{"formula": "aqueous conversion of [Ce(C4H2O4)(H2O)8]⁺ (capped square antiprismatic, doublet, ligand bound by 1 carboxyl O) to [Ce(C4H2O4)(H2O)6]⁺ (square antiprismatic, doublet, ligand bound by 2 carboxyl O)", "case": "balanced by liquid water; ligand, in any protonation state: maleate", "xc": "ωB97M-V/SMD//B3LYP-D4 with no outer waters", "remark": "not checked against measurements", "standard Gibbs energy difference (products − reactants) at 25 °C [kJ/mol]": -17.4}
{"formula": "the aqueous conversion of [Pb(C4H5O6)(H2O)4]⁺ (roughly square pyramidal, singlet, ligand bound by 1 carboxyl O, protonated at alcohol O ×2 and carboxyl O) to [Pb(C4H5O6)(H2O)3]⁺ (seesaw, singlet, ligand bound by 1 carboxyl O, protonated at alcohol O ×2 and carboxyl O)", "case": "balanced by liquid water; ligand, in any protonation state: L-tartrate", "xc": "PBE0-D3(BJ)/SMD//B3LYP-D4 with no outer waters", "remark": "not checked against measurements", "standard Gibbs energy difference (products − reactants) at 25 °C [kJ/mol]": 0.4}
{"formula": "the aqueous conversion of [Ce(C2H4NO2)2(OH)(H2O)3] (dodecahedral, doublet, ligand bound by 2 amine N and 2 carboxyl O) to [Ce(C2H4NO2)2(OH)(H2O)2] (pentagonal bipyramidal, doublet, ligand bound by 2 amine N and 2 carboxyl O)", "case": "balanced by liquid water; ligand, in any protonation state: glycinate", "xc": "ωB97M-V/SMD//B3LYP-D4 with no outer waters", "remark": "not checked against measurements", "standard Gibbs energy difference (products − reactants) at 25 °C [kJ/mol]": -5.4}
{"formula": "aqueous conversion of [Zr(C4H4O5)(H2O)5]²⁺ (distorted capped trigonal prismatic, singlet, ligand bound by 1 alcohol O and 1 carboxyl O, protonated at carboxyl O) to [Zr(C4H4O5)(H2O)6]²⁺ (dodecahedral, singlet, ligand bound by 1 alcohol O and 1 carboxyl O, protonated at carboxyl O)", "case": "balanced by liquid water; ligand, in any protonation state: L-malate", "xc": "ωB97M-V/SMD//B3LYP-D4 with no outer waters", "remark": "not checked against measurements", "standard Gibbs energy difference (products − reactants) at 25 °C [kJ/mol]": 7.1}
{"formula": "aqueous conversion of [Ce(CH4N2O)(H2O)7]³⁺ (dodecahedral, doublet, ligand bound by 1 carbonyl O) to [Ce(CH4N2O)(H2O)8]³⁺ (capped square antiprismatic, doublet, ligand bound by 1 carbonyl O)", "case": "balanced by liquid water; ligand, in any protonation state: urea", "xc": "PBE0-D3(BJ)/SMD//B3LYP-D4 with no outer waters", "remark": "not checked against measurements", "standard Gibbs energy difference (products − reactants) at 25 °C [kJ/mol]": 3.8}
{"formula": "the aqueous conversion of [Mn(H2PO4)(OH)(H2O)4]⁺ (octahedral, quintet, ligand bound by 1 phosphoryl O, protonated at phosphoryl O ×2) to [Mn(HPO4)(H2O)4]⁺ (octahedral, quintet, ligand bound by 2 phosphoryl O, protonated at phosphoryl O)", "case": "balanced by liquid water; ligand, in any protonation state: phosphate", "xc": "ωB97M-V/SMD//B3LYP-D4 with no outer waters", "remark": "not checked against measurements", "standard Gibbs energy difference (products − reactants) at 25 °C [kJ/mol]": 7.7}
{"formula": "aqueous conversion of [Ru(C2O4)2(H2O)2]²⁻ (octahedral, singlet, ligand bound by 4 carboxyl O) to [Ru(C2O4)2(H2O)3]²⁻ (octahedral, singlet, ligand bound by 3 carboxyl O)", "case": "balanced by liquid water; ligand, in any protonation state: oxalate", "xc": "r2SCAN-D4/SMD//B3LYP-D4 with no outer waters", "remark": "not checked against measurements", "standard Gibbs energy difference (products − reactants) at 25 °C [kJ/mol]": 30.3}
{"formula": "aqueous conversion of [Ru(H2PO4)(OH)3(H2O)2] (octahedral, triplet, ligand bound by 1 phosphoryl O, protonated at phosphoryl O ×2) to [Ru(H2PO4)(OH)3(H2O)] (trigonal bipyramidal, singlet, ligand bound by 1 phosphoryl O, protonated at phosphoryl O ×2)", "case": "balanced by liquid water; ligand, in any protonation state: phosphate", "xc": "ωB97M-V/SMD//B3LYP-D4 with no outer waters", "remark": "not checked against measurements", "standard Gibbs energy difference (products − reactants) at 25 °C [kJ/mol]": -3.3}
{"formula": "aqueous conversion of [VO(C5H7O2)(H2O)3]⁺ (distorted octahedral, doublet, ligand bound by 2 carbonyl O) to [VO(C5H7O2)(H2O)2]⁺ (square pyramidal, doublet, ligand bound by 2 carbonyl O)", "case": "balanced by liquid water; ligand, in any protonation state: acetylacetonate", "xc": "ωB97M-V/SMD//B3LYP-D4 with no outer waters", "remark": "not checked against measurements", "standard Gibbs energy difference (products − reactants) at 25 °C [kJ/mol]": 5.6}
{"formula": "aqueous conversion of [Mg(C3H2O4)(OH)(H2O)3]⁻ (octahedral, singlet, ligand bound by 2 carboxyl O) to [Mg(C3H2O4)(OH)(H2O)2]⁻ (trigonal bipyramidal, singlet, ligand bound by 2 carboxyl O)", "case": "balanced by liquid water; ligand, in any protonation state: malonate", "xc": "LC-ωPBE-D3(BJ)/SMD//B3LYP-D4 with no outer waters", "remark": "not checked against measurements", "standard Gibbs energy difference (products − reactants) at 25 °C [kJ/mol]": -8.0}
{"formula": "aqueous conversion of [MoO2(C7H4O3)(OH)(H2O)]⁻ (distorted octahedral, singlet, ligand bound by 1 carboxyl O and 1 phenolic O) to [MoO3(C7H5O3)]⁻ (tetrahedral, singlet, ligand bound by 1 carboxyl O, protonated at phenolic O)", "case": "balanced by liquid water; ligand, in any protonation state: salicylate", "xc": "r2SCAN-D4/SMD//B3LYP-D4 with no outer waters", "remark": "not checked against measurements", "standard Gibbs energy difference (products − reactants) at 25 °C [kJ/mol]": -1.1}
{"formula": "the aqueous conversion of [Fe(C2H4NO2)3] (octahedral, sextet, ligand bound by 3 amine N and 3 carboxyl O) to [Fe(C2H4NO2)2(C2H5NO2)(OH)] (octahedral, sextet, ligand bound by 2 amine N and 3 carboxyl O, protonated at amine N)", "case": "balanced by liquid water; ligand, in any protonation state: glycinate", "xc": "ωB97M-V/SMD//B3LYP-D4 with 12 explicit outer waters and a learned potential's vibrations", "remark": "not checked against measurements; unsure by about 10 kJ/mol", "standard Gibbs energy difference (products − reactants) at 25 °C [kJ/mol]": 11.0}
{"formula": "the aqueous conversion of [Zn(C5H7NO4)(H2O)3] (trigonal bipyramidal, singlet, ligand bound by 1 amine N and 1 carboxyl O) to [Zn(C5H7NO4)(H2O)] (tetrahedral, singlet, ligand bound by 1 amine N and 2 carboxyl O)", "case": "balanced by liquid water; ligand, in any protonation state: L-glutamate", "xc": "PBE0-D3(BJ)/SMD//B3LYP-D4 with no outer waters", "remark": "not checked against measurements", "standard Gibbs energy difference (products − reactants) at 25 °C [kJ/mol]": -3.9}
{"formula": "aqueous conversion of [Te(PO4)(OH)5]²⁻ (octahedral, singlet, ligand bound by 1 phosphoryl O) to [TeO(HPO4)(OH)4]²⁻ (octahedral, singlet, ligand bound by 1 phosphoryl O, protonated at phosphoryl O)", "case": "balanced by liquid water; ligand, in any protonation state: phosphate", "xc": "ωB97M-V/SMD//B3LYP-D4 with 12 explicit outer waters and a learned potential's vibrations", "remark": "not checked against measurements; unsure by about 10 kJ/mol", "standard Gibbs energy difference (products − reactants) at 25 °C [kJ/mol]": 15.0}
{"formula": "aqueous conversion of [V(C5H7O2)(H2O)4]²⁺ (octahedral, triplet, ligand bound by 2 carbonyl O) to [V(C5H7O2)(H2O)5]²⁺ (capped octahedral, triplet, ligand bound by 2 carbonyl O)", "case": "balanced by liquid water; ligand, in any protonation state: acetylacetonate", "xc": "r2SCAN-D4/SMD//B3LYP-D4 with no outer waters", "remark": "not checked against measurements", "standard Gibbs energy difference (products − reactants) at 25 °C [kJ/mol]": 29.7}
{"formula": "the aqueous conversion of [Cu(C2H3O2)3(H2O)2]⁻ (square pyramidal, doublet, ligand bound by 3 carboxyl O) to [Cu(C2H3O2)3(H2O)]⁻ (square planar, doublet, ligand bound by 3 carboxyl O)", "case": "balanced by liquid water; ligand, in any protonation state: acetate", "xc": "ωB97M-V/SMD//B3LYP-D4 with 12 explicit outer waters and a learned potential's vibrations", "remark": "not checked against measurements; unsure by about 10 kJ/mol", "standard Gibbs energy difference (products − reactants) at 25 °C [kJ/mol]": 11.0}
{"formula": "aqueous conversion of [Cr(CH3N5)(OH)2(H2O)3]⁺ (octahedral, quartet, ligand bound by 1 ring N, protonated at ring N) to [Cr(CH2N5)(OH)(H2O)4]⁺ (octahedral, quartet, ligand bound by 1 ring N)", "case": "balanced by liquid water; ligand, in any protonation state: 5-aminotetrazolate", "xc": "ωB97M-V/SMD//B3LYP-D4 with 12 explicit outer waters and a learned potential's vibrations", "remark": "not checked against measurements; unsure by about 10 kJ/mol", "standard Gibbs energy difference (products − reactants) at 25 °C [kJ/mol]": 7.0}
{"formula": "the aqueous conversion of [Zr(C2H4NO2)(C2H5NO2)(OH)(H2O)3]²⁺ (pentagonal bipyramidal, singlet, ligand bound by 1 amine N and 2 carboxyl O, protonated at amine N) to [Zr(C2H5NO2)2(OH)2(H2O)3]²⁺ (pentagonal bipyramidal, singlet, ligand bound by 2 carboxyl O, protonated at amine N ×2)", "case": "balanced by liquid water; ligand, in any protonation state: glycinate", "xc": "PBE0-D3(BJ)/SMD//B3LYP-D4 with no outer waters", "remark": "not checked against measurements", "standard Gibbs energy difference (products − reactants) at 25 °C [kJ/mol]": 28.8}
{"formula": "the aqueous conversion of [Y(C2H3O2)2(H2O)5]⁺ (tricapped trigonal prismatic, singlet, ligand bound by 4 carboxyl O) to [Y(C2H3O2)2(H2O)4]⁺ (dodecahedral, singlet, ligand bound by 4 carboxyl O)", "case": "balanced by liquid water; ligand, in any protonation state: acetate", "xc": "PBE0-D3(BJ)/SMD//B3LYP-D4 with no outer waters", "remark": "not checked against measurements", "standard Gibbs energy difference (products − reactants) at 25 °C [kJ/mol]": -6.8}
{"formula": "the aqueous conversion of [Ba(NO3)(H2O)8]⁺ (capped square antiprismatic, singlet, ligand bound by 1 O) to [Ba(NO3)(H2O)7]⁺ (capped square antiprismatic, singlet, ligand bound by 2 O)", "case": "balanced by liquid water; ligand, in any protonation state: nitrate", "xc": "PBE0-D3(BJ)/SMD//B3LYP-D4 with no outer waters", "remark": "not checked against measurements", "standard Gibbs energy difference (products − reactants) at 25 °C [kJ/mol]": -13.5}
{"formula": "the aqueous conversion of [Ti(H3SiO4)2(OH)3(H2O)]⁻ (octahedral, singlet, ligand bound by 2 O, protonated at O ×6) to [TiO(H3SiO4)2(OH)]⁻ (tetrahedral, singlet, ligand bound by 2 O, protonated at O ×6)", "case": "balanced by liquid water; ligand, in any protonation state: silicate", "xc": "LC-ωPBE-D3(BJ)/SMD//B3LYP-D4 with no outer waters", "remark": "not checked against measurements", "standard Gibbs energy difference (products − reactants) at 25 °C [kJ/mol]": -31.6}
{"formula": "the aqueous conversion of [TaO(C2H4NO2)(OH)3]⁻ (distorted octahedral, singlet, ligand bound by 1 O on N and 1 carbonyl O, protonated at amide N) to [Ta(C2H4NO2)(OH)5]⁻ (pentagonal bipyramidal, singlet, ligand bound by 1 O on N and 1 carbonyl O, protonated at amide N)", "case": "balanced by liquid water; ligand, in any protonation state: acetohydroxamate", "xc": "r2SCAN-D4/SMD//B3LYP-D4 with no outer waters", "remark": "not checked against measurements", "standard Gibbs energy difference (products − reactants) at 25 °C [kJ/mol]": 23.9}
{"formula": "aqueous conversion of [Ru(C3H3O4)(H2O)4]⁺ (octahedral, singlet, ligand bound by 2 carboxyl O, protonated at carboxyl O) to [Ru(C3H3O4)(H2O)5]⁺ (octahedral, singlet, ligand bound by 1 carboxyl O, protonated at carboxyl O)", "case": "balanced by liquid water; ligand, in any protonation state: malonate", "xc": "r2SCAN-D4/SMD//B3LYP-D4 with no outer waters", "remark": "not checked against measurements", "standard Gibbs energy difference (products − reactants) at 25 °C [kJ/mol]": 7.4}
{"formula": "aqueous conversion of [Cu(C7H6N2)(H2O)5]²⁺ (octahedral, doublet, ligand bound by 1 ring N, protonated at ring N) to [Cu(C7H6N2)(H2O)4]²⁺ (square pyramidal, doublet, ligand bound by 1 ring N, protonated at ring N)", "case": "balanced by liquid water; ligand, in any protonation state: benzimidazole", "xc": "ωB97M-V/SMD//B3LYP-D4 with 12 explicit outer waters and a learned potential's vibrations", "remark": "not checked against measurements; unsure by about 10 kJ/mol", "standard Gibbs energy difference (products − reactants) at 25 °C [kJ/mol]": 5.0}